First-principles data

VAu (space group Pm-3m) / LDA / mean Fermi speed: 3.453 10⁵ m/s / spin polarisation of the electronic states near the Fermi level: 13.72 % / max. atomic spin moment ms: 1.488 μB / relative energy E_rel (reference: P21/m structure): 214.4 meV atom⁻¹